DFT results

Task: estimate the r²SCAN result for Ta2Ru5B2As [P4/mbm].
Answer: spectral reflectance R(λ) at 450 nm 52 %, spectral reflectance R(λ) at 550 nm 53 %, spectral reflectance R(λ) at 633 nm 52 % and spectral reflectance R(λ) at 650 nm 52 %

Q: What does r²SCAN give for Ta2Ru3Pt3 [Pmmm]?
A: The spectral reflectance R(λ) at 450 nm is 61 %, the spectral reflectance R(λ) at 550 nm is 61 %, the spectral reflectance R(λ) at 633 nm is 59 % and the spectral reflectance R(λ) at 650 nm is 59 %.